## an extra Br atom in amorphous Ti37Al27C36, in one cell, at the highest saddle of the easiest endless path, with nearby atoms Al 2.44, Al 2.53, Ti 2.55, Ti 2.56, Ti 2.86, Ti 3.25 Å away
r2SCAN results
remark: a learned potential made the glass; no mode is imaginary here, as the unstable one also moves the host
ω_min of the three Br vibrational modes in the frozen-host approximation: 144 1/cm
second-highest of the three vibrational frequencies of Br in the frozen host: 156 1/cm
highest of the three local vibrational mode (LVM) frequencies of Br in the frozen host: 209 1/cm

## gas-phase conversion of IrCl3 to Ir(SiCl3)Cl2 via silylation by SiHCl3 with release of HCl
transition-state theory with Eckart tunneling on CCSD(T)//ωB97X-D3(BJ) results
remark: not checked against measurements; overstated, as the saddle lies below the reactants; strong spin-orbit coupling is left out; its basis overbinds saddles with such heavy atoms, so the barrier is probably too low
log₁₀ of the second-order rate constant (cm³ molecule⁻¹ s⁻¹) in the infinite-pressure limit at 100 °C: -9.7
log₁₀ of the second-order rate constant (cm³ molecule⁻¹ s⁻¹) in the infinite-pressure limit at 200 °C: -10.1
log₁₀ of the second-order rate constant (cm³ molecule⁻¹ s⁻¹) in the infinite-pressure limit at 300 °C: -10.9
log₁₀ of the second-order rate constant (cm³ molecule⁻¹ s⁻¹) in the infinite-pressure limit at 400 °C: -11.4

## substitutional nitrogen (N_O) near the interface in an amorphous Al2O3-on-InGaZn4O7 stack, both layers amorphous, interface 1, depth 1.0 Å into a-InGaZn4O7, CN(Al) = 1, CN(Ga) = 2, CN(Zn) = 1
HSE06 results
remark: one site in one model
total spin magnetic moment (q = +3): 2 μB
d(N–O), shortest bond of the N atom, q = +3: 1.225 Å
Q(N) from IAO analysis, charge state +3: -0.14 e
Hirshfeld spin population of the most spin-polarized atom, N, charge state +3: 1.05 μB

## indium zinc oxide (amorphous, 2 In per 1 Zn), O atom (neighbours In at 2.11 Å (which has 5 O), In at 2.13 Å (5 O), In at 2.32 Å (5 O), In at 2.33 Å (6 O)), melt-quench model no. 3, without defects, 1 eV smearing, energy calibration from the experimental ZnO peak position
LAK with a full core hole on r2SCAN geometries results
remark: such values missed their lab check; a learned potential made the glass
O K-edge absorption threshold (taken at a cross-section of 0.25 Mb): 531.54 eV
centre of gravity of the oxygen K-edge X-ray absorption spectrum over 528–548 eV: 538.03 eV
O K-edge XAS peak position (1st of 2 peaks): 533.3 eV
O K-edge NEXAFS peak energy (2nd peak out of 2): 541.9 eV

## F GB diffusion in fcc Rh (along the Σ3(112)[1-10] STGB)
r2SCAN results
remark: this method missed its lab check
migration barrier of the F_Rh–V_Rh complex in the [1-10] direction: 1.21 eV
migration barrier of the F_Rh–V_Rh complex in the [11-1] direction: 1.44 eV
F interstitial migration barrier along [1-10]: 0.50 eV
F interstitial migration barrier along [11-1]: 2.05 eV

## Cu at the coincidence interface of Rh(111) with N-terminated wurtzite AlN(000-1), substituting on the most compressed Rh site, one solute atom per 0.75 nm², matched at 4:3 surface cells, rotated by 30°, AlN strained by -0.1% and -0.1%
r2SCAN results
remark: not checked against measurements; an idealized interface, with no sites tried inside the AlN
segregation energy ΔE_seg from a bulk Rh substitutional site (negative if bound): -0.18 eV

## HfSiO4 [I4_1/amd], pair made of titanium at the hafnium position and aluminum at the silicon position, charge +2, spin 3/2, about C1 symmetry, nucleus: O with 1 Si at 1.66 Å and 1 Hf at 2.11 Å, 3.49 Å from the atom with the most spin
HSE06 results
¹⁷O hyperfine coupling (A_xx + A_yy + A_zz)/3: -17.5 MHz
anisotropic part b of the ¹⁷O hyperfine interaction (A∥ = a_iso + 2b): -33.8 MHz
¹⁷O quadrupolar coupling constant C_Q: -10.3 MHz
asymmetry parameter η: 0.74
local spin population from Voronoi analysis: 0.625 electrons
s-orbital spin population in the atom's PAW sphere: 0.011 electrons

## Ru(10-10) with its terrace covered by 6.5 Cl per nm², etch step *RuO2 + *Cl → RuO2Cl(g) (the Ru is an adatom, and takes Cl from the terrace), 0.92 nm² surface cell
RPBE//r2SCAN+rVV10 results
remark: not checked against measurements; its electronic state is in doubt; r2SCAN+rVV10's magnetism here may be an artefact
activation energy barrier: 0.22 eV
reverse barrier from the adsorbed products: 0.41 eV

## gas-phase dissociative ionization e⁻ + ScCl2(OSiMe3) → ScCl2 + OSiMe3⁺ (rearranged) + 2 e⁻
ωB97M-V//ωB97X-D3(BJ) results
remark: not checked against measurements; unsure, as CCSD(T) disagrees
0 K thermochemical threshold energy: 11.70 eV

## the aqueous oxidation of the Si-Si bond of SiH3-SiH3 (a cluster model of silicon) by HO2⁻, 2 further explicit waters, etchant at 1 mol/L, an alternative to the lowest path found, multistep oxidation
LC-ωPBE-D3(BJ)/SMD//B3LYP-D4 results
remark: this method missed its lab check
free energy of activation ΔG_act (25 °C, max. rise from reactants or any prior minimum): 86.5 kJ/mol

## the reaction SiF3I* → SiF2I* + F* on Si-terminated Mo5Si3(110)
r2SCAN+rVV10//rev-vdW-DF2 results
remark: not checked against measurements
reaction energy for separately adsorbed reactants and products: -0.55 eV

## Pt/Au(100) (single adatom)
RPBE results
remark: the same calculation in r2SCAN+rVV10 missed its lab check on metal adatoms
adsorption energy relative to the free atom (negative = bound): -3.859 eV

## wurtzite AlN, pair made of zirconium at the aluminum position and silicon at the aluminum position, charge 0, spin 1, about C1 symmetry, nucleus: Al with 4 N at 1.83 to 1.90 Å, 3.21 Å from the atom with the most spin
r2SCAN on HSE06 geometries results
²⁷Al quadrupolar coupling constant: -3.93 MHz
local spin population from Voronoi analysis: 0.016 electrons

## ordered Hf0.5Zr0.5O2 [Pc], pair made of the oxygen vacancy and lanthanum at the hafnium position, polar orthorhombic phase, Hf and Zr in alternate (001) planes, charge 0, spin 1/2, on the O site with 2 Hf and 1 Zr at a mean 2.11 Å, about C1 symmetry, nucleus: Zr with 7 O at 2.04 to 2.27 Å, 3.53 Å from the atom with the most spin
DD-PBE0 on HSE06 geometries results
remark: the isotropic part lacks core polarization
b(⁹¹Zr) (axial hf coupling, A∥ = a + 2b): -0.68 MHz

## 4H-SiC, pair made of oxygen at the carbon position and gallium at the silicon position, 4H polytype, charge 0, spin 1/2, on the hexagonal site of Si and the quasi-cubic site of C, about C1 symmetry, nucleus: O with 2 Si at 1.76 Å and 1 Ga at 2.15 Å, part of the defect, 2.45 Å from the atom with the most spin
HSE06 results
smallest-magnitude principal value of the ¹⁷O hyperfine tensor: -236 MHz
¹⁷O A-tensor eigenvalue of intermediate magnitude: -236 MHz
principal component of A(¹⁷O) with the largest absolute value: -258 MHz
core-polarization contribution to the ¹⁷O isotropic hyperfine coupling constant: 1.15 MHz

## indium zinc oxide (amorphous, 5 In per 1 Zn), O atom (bonded to 3 In and 1 Zn; 2.74 Å from the defect) at an O vacancy with one H 3.7 Å away (charge -1; as H on metal; the missing O was bonded to 3 In; the metals nearest to the vacant site are In at 1.9 Å, In at 2.0 Å, In at 2.4 Å, In at 2.7 Å and Zn at 4.0 Å)
r2SCAN results
remark: not checked against measurements; a learned potential made the glass; the structure isn't a minimum in HSE06; it may ionize in a larger cell; metals trap two of the electrons, and in HSE06 such forms are almost never as stable as charge +1; without the cell's charged background, about 0.2 eV higher per unit of positive charge; with the core hole its sign may differ
initial-state chemical shift of the O 1s binding energy from its mean in the defect-free film: 0.14 eV
initial-state oxygen 1s core-electron binding energy minus that of the same atom without the defect: -0.19 eV